Simulation summary

Formula, Space group, Case, Method, Result
tetragonal CaSe₂Y, No. 123, -, PBEsol, "product of resistivity and electron mean free path, averaged over directions 18.25 10⁻¹⁶ Ω m²; product of resistivity and electron mean free path in the ab plane 17.72 10⁻¹⁶ Ω m²; out-of-plane (c-axis) ρλ product 19.43 10⁻¹⁶ Ω m²; Poisson's ratio (Hill) 0.246; polycrystalline P-wave velocity 5.027 km/s; transverse acoustic velocity vT in polycrystalline form 2.916 km/s"
SrY2P, R-3m, -, PBEsol, "product of resistivity and electron mean free path, averaged over directions 22.14 10⁻¹⁶ Ω m²; product of resistivity and electron mean free path in the ab plane 17.75 10⁻¹⁶ Ω m²; out-of-plane (c-axis) ρλ product 43.86 10⁻¹⁶ Ω m²; Poisson's ratio (Hill) 0.296; polycrystalline P-wave velocity 3.719 km/s; transverse acoustic velocity vT in polycrystalline form 2.001 km/s"
rhombohedral AgAuSn, No. 166, -, PBEsol, "product of resistivity and electron mean free path, averaged over directions 15.14 10⁻¹⁶ Ω m²; product of resistivity and electron mean free path in the ab plane 12.95 10⁻¹⁶ Ω m²; out-of-plane (c-axis) ρλ product 22.88 10⁻¹⁶ Ω m²; total-energy difference E − E_F-43m 5.55 meV atom⁻¹; Poisson's ratio (Hill) 0.395; polycrystalline P-wave velocity 3.114 km/s"
tetragonal ordered Mg₀.₅Zn₀.₅Sr, No. 123, -, PBEsol, "product of resistivity and electron mean free path, averaged over directions 17.79 10⁻¹⁶ Ω m²; product of resistivity and electron mean free path in the ab plane 17.12 10⁻¹⁶ Ω m²; out-of-plane (c-axis) ρλ product 19.32 10⁻¹⁶ Ω m²; Poisson's ratio (Hill) 0.232; polycrystalline P-wave velocity 3.601 km/s; transverse acoustic velocity vT in polycrystalline form 2.128 km/s"
tetragonal GaNi₂V, No. 123, -, PBEsol, "product of resistivity and electron mean free path, averaged over directions 6.798 10⁻¹⁶ Ω m²; product of resistivity and electron mean free path in the ab plane 6.439 10⁻¹⁶ Ω m²; out-of-plane (c-axis) ρλ product 7.650 10⁻¹⁶ Ω m²; Poisson's ratio (Hill) 0.329; polycrystalline P-wave velocity 5.988 km/s; transverse acoustic velocity vT in polycrystalline form 3.022 km/s"
tetragonal PSrZn₂, No. 119, -, PBEsol, "product of resistivity and electron mean free path, averaged over directions 20.76 10⁻¹⁶ Ω m²; product of resistivity and electron mean free path in the ab plane 18.68 10⁻¹⁶ Ω m²; out-of-plane (c-axis) ρλ product 26.71 10⁻¹⁶ Ω m²; Poisson's ratio (Hill) 0.320; polycrystalline P-wave velocity 4.275 km/s; transverse acoustic velocity vT in polycrystalline form 2.201 km/s"
tetragonal AgCoCuTi, No. 99, -, PBEsol, "product of resistivity and electron mean free path, averaged over directions 11.37 10⁻¹⁶ Ω m²; product of resistivity and electron mean free path in the ab plane 9.882 10⁻¹⁶ Ω m²; out-of-plane (c-axis) ρλ product 16.29 10⁻¹⁶ Ω m²; Poisson's ratio (Hill) 0.387"
tetragonal AgNiPtW, No. 119, in the unit cell of WRhPtNi, r²SCAN, "product of resistivity and electron mean free path, averaged over directions 11.39 10⁻¹⁶ Ω m²; product of resistivity and electron mean free path in the ab plane 9.002 10⁻¹⁶ Ω m²; out-of-plane (c-axis) ρλ product 24.29 10⁻¹⁶ Ω m²"